Computed values

Formula, Case, Theory, Remark, Result
amorphous Al2SiO5, one Ne atom, transition-state theory on r²SCAN on r²SCAN+rVV10 geometries, not checked against measurements; a learned potential made the glass; uncertain by an order of magnitude or more; a real film may be far more permeable, "log10 of the permeability in mol/(m s Pa) (dilute gas, 25 °C, median over 5 cells) -43.8; log10 of the permeability in mol/(m s Pa) (dilute gas, 200 °C, median over 5 cells) -32.8; log10 of the permeability in mol/(m s Pa) (dilute gas, 400 °C, median over 5 cells) -27.2; log10 of the permeability in mol/(m s Pa) (dilute gas, 900 °C, median over 5 cells) -21.6"
amorphous MgAl2O4 network, "one triplet O2 molecule, at one cell's bottleneck, in a ring of 4 Al, 1 Mg and 5 O atoms, centred 1.93 Å from the nearest atom of the undisturbed glass, closest contact O to Al 2.22 Å", transition-state theory on r²SCAN+rVV10, "not checked against measurements; a learned potential made the glass; bonds of the glass change; the search can miss sites where the gas takes an electron or reacts; for the intact gas, which may also react with the glass; the gas is partly an ion, which semilocal DFT favours; some of the gas's spin passes to the glass; one of the path's saddles is unconfirmed, so the barrier may be too low; a lower path may be missing; uncertain by an order of magnitude or more; a real film may be far more permeable", "log10 of the permeability in mol/(m s Pa) (that cell's, dilute gas, 25 °C) -88.0; log10 of the permeability in mol/(m s Pa) (that cell's, dilute gas, 200 °C) -61.2; log10 of the permeability in mol/(m s Pa) (that cell's, dilute gas, 400 °C) -47.5"